Computed values

Calculations on MnFe3 (space group R-3m) with GGA-PBEsol yield a magnetic moment per atom of 1.77 μ_B/atom.
Calculations on TiGeN2O (space group Cm) with r2SCAN meta-GGA yield a hole eff. mass (directional harmonic avg.) of 1.377 m₀.
With GGA-PBE, we obtain for the Pd-Ag-Au-Sn compound PdAg₃Au₂Sn₂ (space group Pm) (+1% equibiaxial strain in (010)) a mean atomic volume of 19.0 Å^3/atom.
Calculations on ordered GeS₀.₂₅Se₀.₂₅Te₀.₅ (space group Pm) (sheared by +2.25% between the [100] and [010] axes) with rev-vdW-DF2 (remark: doubtful: the gap is so narrow that the bands may be inverted) yield an electron effective mass m* of 0.33 m₀.